Simulation summary

crystal; symmetry; system; method; remark; ΔE_f [eV]
rutile vanadium dioxide; -; H_i^{×}, O-rich limit, 24-atom supercell; DFT-PBE; doubtful: it includes the strain energy of another functional's geometry; -0.09
Pb2CdS2Se; No. 164; V_Se^{×}, relative to the pure elements, supercell of 24 atoms; DFT-PBEsol; doubtful; 2.01